Simulation summary

* C4H18N2O9P2Zn (space group #2): r2SCAN+rVV10 distance between the nearest hydrogen and oxygen atoms 0.98 angstrom, distance between the nearest nitrogen and hydrogen atoms 1.04 angstrom, distance between the nearest hydrogen and carbon atoms 1.09 angstrom, distance between the nearest phosphorus and oxygen atoms 1.52 angstrom, distance between the nearest zinc and oxygen atoms 1.92 angstrom
* Ba3V2S8 (space group #166): r2SCAN+rVV10 number of electrons in occupied 5p states per Ba atom 6.0, normalized first moment of the occupied Ba 5p projected density of states about the VBM -12.33 eV, number of electrons in occupied 3d states per V atom 3.7, normalized first moment of the occupied V 3d projected density of states about the VBM -2.55 eV, number of electrons in occupied 3p states per S atom 4.8, normalized first moment of the occupied S 3p projected density of states about the VBM -2.07 eV
* CuAuSb4 (space group #14): r2SCAN ħω_p (intraband, unscreened) 4.74 eV, minimum Drude plasma frequency over polarization directions 4.65 eV, energy of the lowest plasmon mode 15.56 eV, Q_LSP (−ε′/ε″) at 633 nm 0.33, total solar absorptance of an opaque surface 32 %, daylight transmission at 10 nm thickness 13 %
* Mg3RhIn3 (space group C2/m): r2SCAN average QTAIM atomic volume of Mg 7.6 Å^3, average QTAIM atomic volume of Rh 29.5 Å^3, average QTAIM atomic volume of In 31.6 Å^3
* LaCeCuS4 (space group #11): HSE06 theoretical band gap 0.00 eV
* La3Ti2TaO11 (space group #26): r2SCAN bulk modulus B0 141 GPa
* Sc6PtSe2 (space group #189): r2SCAN average volume per atom 20.2 Å³ per atom
* K4As2O5 (space group Cm): r2SCAN hole effective mass mh* at 19° from [100] 4.1 m₀, hole effective mass mh* at 19° from the (001) normal 7.2 m₀, effective hole mass parallel to b 8.9 m₀
* BaVN3 (space group #11): r2SCAN formation enthalpy -1.03 eV per atom
* GdNi4Si (space group #65): r2SCAN Gd 5d contribution to N(EF) in states per eV per Gd atom 0.46, Gd 4f contribution to N(EF) in states per eV per Gd atom 0.025, Ni 3d contribution to N(EF) in states per eV per Ni atom 0.55, Si 3p contribution to N(EF) in states per eV per Si atom 0.37
* Rb2CrNpS4 (space group #10): r2SCAN+rVV10 site-resolved magnetic moment (Cr) 3.08 μ_B, site-resolved magnetic moment (Np) 3.48 μ_B
* Y2NiCuC (space group P4/mmm): r2SCAN Vzz at the Cu nucleus -0.91 ×10²¹ V/m², electric field gradient asymmetry η at the copper nucleus 0.00, unsigned quadrupole coupling constant (QCC) of Cu 4.84 MHz, highest-frequency Cu NQR line 2.42 MHz, Vzz at the C nucleus -2.08 ×10²¹ V/m², electric field gradient asymmetry η at the carbon nucleus 0.00